When Ba,Nb-codoped polar orthorhombic Hf0.5Zr0.5O2 (Pca2₁) with 6.25% Ba and 12.5% Nb on the cation sites (stress-free, one quasi-random Hf13Zr13Nb4Ba2O64 cell, uniform polarization reversal with oxygen crossing the cation planes, through Pbcm) is calculated with HSE06 on r2SCAN+rVV10 geometries, the computed energy gap (at the transition state) is 4.36 eV.
When HfO2 + 12.5 at.% Ti (cation basis), orthorhombic Pbca, antipolar (clamped to the polar phase's (001) plane at -2% biaxial strain, in its own lowest orientation, one quasi-random Hf28Ti4O64 cell) is calculated with HSE06 on r2SCAN+rVV10 geometries (remark: not checked against measurements), the computed energy gap (counting any defect levels) is 4.61 eV.
We ran PBEsol on ZrO2, o-phase, Pbca, antipolar (clamped to the polar phase's (011) plane at +1% biaxial strain, in its own lowest orientation) (remark: not checked against measurements) and found that its computed energy gap is 3.77 eV.
We ran HSE06 on r2SCAN+rVV10 geometries on perovskite SrTiO3 with 2 Bi for Sr and 2 Sc for Ti in 8 formula units (one quasi-random cell, stress-free, space group Cc) (remark: not checked against measurements) and found that its computed energy gap is 3.92 eV.
We ran HSE06 on r2SCAN+rVV10 geometries on Y-doped polar orthorhombic Hf0.5Zr0.5O2 (Pca2₁) with Y on 12.5% of cation sites and charge-compensating vacancies on 3.12% of O sites ((001) film at 0% biaxial strain, one quasi-random Hf14Zr14Y4O62 cell, lowest unconstrained path found for polarization reversal in 32 formula units) and found that its computed energy gap (at the transition state) is 5.08 eV.
When In-doped polar orthorhombic HfO2 (Pca2₁) with In on 6.25% of cation sites and charge-compensating vacancies on 1.56% of O sites (clamped to the polar phase's (001) plane at +2% biaxial strain, in its own lowest orientation, one quasi-random Hf30In2O63 cell) is calculated with HSE06 on r2SCAN+rVV10 geometries (remark: not checked against measurements), the computed energy gap (counting any defect levels) is 5.08 eV.
We ran HSE06 on r2SCAN+rVV10 geometries on P21/c-phase ZrO2 with 6.25% of the cation sites taken by Y and 3.12% of the anion sites taken by H (stress-free, one quasi-random Zr30Y2O62H2 cell) (remark: not checked against measurements) and found that its computed energy gap (counting any defect levels) is 5.35 eV.
We ran optB86b-vdW on a bilayer of ZrSSe (S-Zr-Se from the bottom) on PtSe2 in AbC BaC stacking (sites lettered from the bottom, anions in capitals, strained to a common lattice) (remark: not checked against measurements) and found that its computed energy gap is 0.47 eV.
When polar orthorhombic (Pca21) HfO2 with Ba on 6.25% of the cation sites and compensating vacancies on 3.12% of the O sites ((111) film at -2% biaxial strain, one quasi-random Hf30Ba2O62 cell, lowest unconstrained path found for polarization reversal in 32 formula units) is calculated with HSE06 on r2SCAN+rVV10 geometries, the computed energy gap (at the transition state) is 5.55 eV.
We ran optB86b-vdW on a bilayer of WSSe (S-W-Se from the bottom) on WSSe (Se-W-S from the bottom) in AbA BcB stacking (at -2% biaxial strain, sites lettered from the bottom, anions in capitals) (remark: not checked against measurements) and found that its computed energy gap is 1.22 eV.
When rock salt AlN with Ga on 8.33% of the cation sites and La on 8.33% of the cation sites (stress-free, one quasi-random Al40Ga4La4N48 cell) is calculated with HSE06 on r2SCAN+rVV10 geometries (remark: this method missed its lab check), the computed energy gap (counting any defect levels) is 3.91 eV.
We ran HSE06 on r2SCAN+rVV10 geometries on SrHfO3 (perovskite, 8 f.u.) with Bi-for-Sr substitution (×2) and Sr vacancy (×1) (lowest arrangement found, stress-free, space group Pm) (remark: not checked against measurements) and found that its computed energy gap is 4.92 eV.
When tetragonal (P42/nmc) ZrO2 with Sn on 6.25% of the cation sites (clamped to the polar phase's (111) plane at 0% biaxial strain, in its own lowest orientation, one quasi-random Zr30Sn2O64 cell) is calculated with HSE06 on r2SCAN+rVV10 geometries (remark: not checked against measurements), the computed energy gap (counting any defect levels) is 5.72 eV.
When P42/nmc tetragonal ZrO2, Sc on 12.5% of cation sites, compensating O vacancies on 3.12% of O sites (clamped to the polar phase's (111) plane at 0% biaxial strain, in its own lowest orientation, one quasi-random Zr28Sc4O62 cell) is calculated with HSE06 on r2SCAN+rVV10 geometries (remark: not checked against measurements), the computed energy gap (counting any defect levels) is 5.62 eV.
We ran LDA on a bilayer of GaSe-type GaInS2 (S-In-Ga-S from the bottom) on SnS2 in AbC BaaB stacking (sites lettered from the bottom, anions in capitals, strained to a common lattice) (remark: not checked against measurements) and found that its computed energy gap is 1.07 eV.
We ran HSE06 on r2SCAN+rVV10 geometries on a bilayer of α-In2Se3-type Al2Se3 (fourfold side down) in AbBcA CaAbC stacking (sites lettered from the bottom, anions in capitals) (remark: not checked against measurements) and found that its computed energy gap is 0.42 eV.
We ran PBEsol on zinc blende ZnO doped with 4.17% Co on the cation sites (stress-free, one quasi-random Zn46Co2O48 cell) (remark: the same calculation in HSE06 missed its lab check; a structure has almost no gap, so the k-mesh may be too coarse) and found that its computed energy gap (counting any defect levels) is 0.00 eV.
We ran HSE06 on r2SCAN+rVV10 geometries on polar orthorhombic Hf0.5Zr0.5O2 (space group Pca2_1) with 6.25% of the cations replaced by Al and 3.12% of the anions replaced by Cl (stress-free, one quasi-random Hf15Zr15Al2O62Cl2 cell, lowest unconstrained path found for polarization reversal in 32 formula units) and found that its computed energy gap (at the transition state) is 5.75 eV.
When Ho-doped polar orthorhombic ZrO2 (Pca2₁) with Ho on 6.25% of cation sites and charge-compensating vacancies on 1.56% of O sites (stress-free, one quasi-random Zr30Ho2O63 cell, uniform polarization reversal through the tetragonal structure) is calculated with HSE06 on r2SCAN+rVV10 geometries (remark: 4f levels left out), the computed energy gap (at the transition state) is 5.16 eV.
When a superlattice of alternating (001) layers of perovskite BaTiO3 and BaSnO3 (3 and 1 cation planes in turn, stress-free, space group Amm2) is calculated with DD-PBE0 on r2SCAN+rVV10 geometries (remark: not checked against measurements), the computed energy gap is 3.94 eV.
When cation-substituted wurtzite AlN with 25 Mg and 25 Hf atoms per 100 cation sites and the dopants filling neighboring c-plane layers one at a time (stress-free, Al24Mg12Hf12N48 cell, uniform polarization reversal through the layered hexagonal structure) is calculated with HSE06 on r2SCAN+rVV10 geometries, the computed energy gap (at the transition state) is 3.53 eV.
When monoclinic Hf0.5Zr0.5O2, space group P21/c, doped with chromium (18.8% of cation sites) and containing 4.69% compensating oxygen vacancies (stress-free, one quasi-random Hf13Zr13Cr6O61 cell) is calculated with HSE06 on r2SCAN+rVV10 geometries (remark: not checked against measurements), the computed energy gap (counting any defect levels) is 3.60 eV.
We ran HSE06 on r2SCAN+rVV10 geometries on (Sc, W):HfO2, antipolar orthorhombic Pbca, Sc/(all cations) = 6.25%, W/(all cations) = 3.12% (stress-free, one quasi-random Hf29Sc2WO64 cell) (remark: not checked against measurements) and found that its computed energy gap (counting any defect levels) is 3.98 eV.
We ran r2SCAN+rVV10 on yttrium- and hydrogen-doped tetragonal ZrO2 (space group P42/nmc) with Y on 3.12% of the cation sites and H on 1.56% of the anion sites (stress-free, one quasi-random Zr31YO63H cell) (remark: not checked against measurements) and found that its computed energy gap (counting any defect levels) is 4.49 eV.